compound	case	method	remark	result
a free-standing (0001) film of 10 cation layers cut from wurtzite (P63mc) AlN	bare	LDA on r2SCAN+rVV10 geometries	not checked against measurements; unsure, as the film's gap is nearly or fully closed in r2SCAN+rVV10; includes the effect of the field from its faces' net charge	surface excess energy per unit area relative to the parent crystal, averaged over both sides 3.849 J/m²; total energy with respect to the bulk wurtzite structure (space group P63mc) 400.3 meV per cation
a free-standing (112) film of 7 cation layers cut from tetragonal (P42/nmc) Hf0.5Zr0.5O2	indexed on a 3.6 × 3.6 × 5.2 Å cell, Hf and Zr in alternate planes, bare	r2SCAN on r2SCAN+rVV10 geometries	not checked against measurements; the film left that phase as it relaxed, and what it became depends on the search	surface excess energy per unit area relative to the parent crystal, averaged over both sides 1.630 J/m²; E − E(bulk monoclinic P21/c) 647.0 meV per cation; vacuum-level difference ΔE_vac between the two sides (absolute value) 0.01 eV
polar o-phase (Pca21) ZrO2 (101) film with 3 layers of metal ions and vacuum on both sides	polar axis c, bare, faces named by its polarization as cut	LDA on r2SCAN+rVV10 geometries	not checked against measurements; the film left that phase as it relaxed, and what it became depends on the search	surface excess energy per unit area relative to the parent crystal, averaged over both sides 1.736 J/m²; E − E(bulk monoclinic P21/c) 1379.2 meV per cation; vacuum level difference between the polar faces (positive minus negative) 0.00 eV
a free-standing (111) film of 5 cation layers cut from polar orthorhombic (Pca21) HfO2	polar axis c, with 1 NH3 taken up on each face per 45 Å² cell	r2SCAN on r2SCAN+rVV10 geometries	not checked against measurements; includes the effect of the field from its faces' net charge	slab energy in excess of the bulk crystal and free NH3 at 0 K, divided by the total area of both surfaces 1.014 J/m²; relative energy (references: bulk monoclinic P21/c and free NH3, 0 K) 346.0 meV per cation; ΔE_ads per NH3 vs. the bare slab (exothermic if negative) -1.367 eV
free-standing (10-11) film of 2 cation layers cut from hexagonal (P-3m1) La2O3	indexed on a 3.9 × 3.9 × 6.1 Å cell, bare	r2SCAN on r2SCAN+rVV10 geometries	not checked against measurements; the film left that phase as it relaxed, and what it became depends on the search	surface excess energy per unit area relative to the parent crystal, averaged over both sides 0.723 J/m²; energy relative to the bulk hexagonal (P-3m1) phase 617.5 meV per cation; vacuum-level difference ΔE_vac between the two sides (absolute value) 0.00 eV